Simulation summary

Task: estimate the SCAN result for Sr4Nb2O9 in P-3m1 (on the lattice of Ba4Nb2O9).
Answer: effective mass of electrons 0.81 m₀